initially bare 4H-SiC(11-20), after adsorbing 18.6 Cl per nm², 1.07 nm² cell / r2SCAN+rVV10 (remark: a rebuilt layer, which a real surface needn't reach; from a provisional projection) / bond-averaged ICOHP before surface treatment for the retained back bonds to carbon of a raised surface silicon atom binding 3 added Cl: -9.28 eV / avg. intact Si-C back-bond ICOHP (after modification, lifted surface Si bonded to 3 added Cl): -7.08 eV